Task: estimate the MACE-MPA-0 (machine-learned potential) result for Ag5PdSn2 in Pmm2.
Answer: average volume per atom 19 Å^3/atom

Q: What does DFT-LDA give for tetragonal La2CoCuSb4 in P-4m2 (+1.5% biaxial strain in the (001) plane) (remark: doubtful)?
A: The magnetization M is 0.0 μB/atom.

Task: estimate the DFT-LDA result for Ti2TaCo3 in P4/mmm.
Answer: electronic DOS in a window of about ±0.2 eV centered on the Fermi energy 0.900 states/eV per atom

Q: What does PBE+D3(BJ) give for monoclinic Sn3S2Se4 in Cm?
A: The orientationally averaged effective hole mass (harmonic average) is 1.087 m0 and the total energy minus that of the C2/m configuration in which 56% of pairs are unlike is 2.875 meV/atom.